First-principles data

Q: What does HSE06 give for the (001) surface of Ca2MnTa2O8 (C2/c) (ending in half a plane of O over half a plane of O, half a plane of O and O, from the bulk band edges)?
A: The electron affinity is 2.06 eV.

Task: estimate the r2SCAN+rVV10 result for the (001) surface of Rb5GeP3 (Pnma) (ending in Rb over P, from the bulk band edges).
Answer: electron affinity 1.17 eV

Q: What does r2SCAN+U give for spinel CoCr2O4(111) (No. 227) (outermost layer a half-occupied layer of Cr, subsurface Co, from the bulk band edges)?
A: The electron affinity is 1.77 eV.

When BaTiO3 (P4mm) is measured, the electron affinity is 3.82 eV.
Task: estimate the HSE06 result for the (10-11) surface of BaTiO3 (P63/mmc) (ending in O (out of BaO3) over Ba, from the bulk band edges).
Answer: electron affinity 2.39 eV

Task: estimate the r2SCAN result for the (011) surface of Sr2InIrO6 (P21/c) (ending in O over Sr, from the bulk band edges).
Answer: electron affinity 4.31 eV

Q: What does r2SCAN give for Ag2BaO2(001) (No. 141) (outermost layer a half-occupied layer of Ag, subsurface O, from the bulk band edges)?
A: The electron affinity is 1.94 eV.

Q: What does r2SCAN+rVV10 give for the (31-2) surface of Sr5SeS4 (C2/m) (ending in Sr5SeS4 over Sr5SeS4, from the bulk band edges)?
A: The electron affinity is 2.06 eV.

Task: estimate the r2SCAN+rVV10 result for CaS2Se2Y2(001) (No. 10) (outermost layer a half-occupied layer of Ca, subsurface Se, from the bulk band edges).
Answer: electron affinity 1.87 eV

Q: What does HSE06 give for the (01-1) surface of Ge2O3F2 (P-1) (ending in F (out of OF2) over half a plane of Ge, OF (out of OF2) and O, from the bulk band edges)?
A: The electron affinity is 5.64 eV.

Task: estimate the HSE06 result for the (010) surface of Sr2GeSe2S2 (Ama2) (ending in half a plane of Sr over S, from the bulk band edges).
Answer: electron affinity 1.69 eV

Q: What does HSE06 give for the (001) surface of Y2MgVO6 (P21/c) (ending in 0.5 O (out of 2 O) over Y2O2, 2 O, MgV, 2 O, Y2O2, 2 O and MgV, from the bulk band edges)?
A: The electron affinity is 2.95 eV.

Task: estimate the HSE06 result for AgCoO4P(001) (No. 2) (outermost layer O, subsurface P, from the bulk band edges).
Answer: electron affinity 3.82 eV

Task: estimate the HSE06 result for the (001) surface of CsCd4As3 (P4/mmm) (ending in half a plane of Cs over As, from the bulk band edges).
Answer: electron affinity 1.28 eV

Task: estimate the HSE06 result for ordered In1.75Ga0.25O3(001) (No. 15) (outermost layer In, subsurface In2O6, from the bulk band edges).
Answer: electron affinity 4.13 eV

Q: What does HSE06 give for ordered Mg0.5Cd0.25Zn0.25Se(102) (No. 121) (outermost layer Mg2CdZnSe4, subsurface Mg2CdZnSe4, from the bulk band edges)?
A: The electron affinity is 3.89 eV.

Task: estimate the HSE06 result for the (001) surface of SrAg2GeF8 (P2/m) (ending in half a plane of Ag over F, from the bulk band edges).
Answer: electron affinity 2.50 eV

Task: estimate the HSE06 result for the (010) surface of Ag2CdZn3Ga2S8 (P1) (ending in S over Ag, from the bulk band edges).
Answer: electron affinity 4.05 eV

Task: estimate the r2SCAN+rVV10 result for SSe(010) (No. 70) (outermost layer S, subsurface 2 Se, from the bulk band edges).
Answer: electron affinity 4.07 eV

Task: estimate the HSE06 result for ullmannite-type IrSbSe(110) (outermost layer Se, subsurface Ir2SbSe, from the bulk band edges).
Answer: electron affinity 3.57 eV

Q: What does HSE06 give for Ga2Ge2O7(010) (No. 12) (outermost layer Ga, subsurface 2 O, from the bulk band edges)?
A: The electron affinity is 5.01 eV.

Q: What does HSE06 give for ordered FeSe1.5S0.5(001) (No. 6) (outermost layer Se, subsurface Fe and Se, from the bulk band edges)?
A: The electron affinity is 3.75 eV.

Task: estimate the HSE06 result for Ba2BiLaO6(11-1) (No. 12) (outermost layer O, subsurface LaBiO2, from the bulk band edges).
Answer: electron affinity 2.24 eV

Task: estimate the r2SCAN+rVV10 result for ordered CuGa0.5Al0.5Te2(101) (No. 82) (outermost layer Cu, subsurface Te, Cu, Te and Al, from the bulk band edges).
Answer: electron affinity 3.88 eV

Q: What does HSE06 give for Ba2Cr2CsF11(101) (No. 139) (outermost layer a half-occupied layer of Cs, subsurface 2 F, from the bulk band edges)?
A: The electron affinity is 1.01 eV.

Task: estimate the r2SCAN+rVV10 result for La4MnSe7(010) (No. 8) (outermost layer La4MnSe7, subsurface La4MnSe7, from the bulk band edges).
Answer: electron affinity 4.22 eV

Task: estimate the r2SCAN+rVV10 result for ErS2Tl(10-110) (No. 166) (outermost layer S, subsurface TlEr, from the bulk band edges) (remark: 4f levels left out).
Answer: electron affinity 3.18 eV

Task: estimate the r2SCAN+rVV10 result for ordered Mg0.5Zn0.5Te(10-14) (No. 160) (outermost layer a half-occupied layer of MgZn, subsurface Te, from the bulk band edges).
Answer: electron affinity 4.22 eV

Task: estimate the HSE06 result for the (100) surface of LaZn2PN4 (I-42m) (ending in 2 N over LaZn2P, from the bulk band edges).
Answer: electron affinity 3.17 eV

Task: estimate the r2SCAN result for the (010) surface plane of N-wollastonite (NO2SiY) (No. 15) (outermost layer 4 O, subsurface Y, a half-occupied layer of Y and 2 Si, from the bulk band edges).
Answer: electron affinity 0.61 eV

Task: estimate the HSE06 result for the (101) surface of Sr2BiGaO6 (I4/m) (ending in half a plane of Ga over O, from the bulk band edges).
Answer: electron affinity 4.48 eV

Task: estimate the r2SCAN result for the (105) surface of Cu2MgSiS4 (I-42m) (ending in S over Cu, Si, S and S, from the bulk band edges).
Answer: electron affinity 3.18 eV

Q: What does HSE06 give for NaCl-type HK(110) (outermost layer HK, subsurface HK, from the bulk band edges)?
A: The electron affinity is 0.13 eV.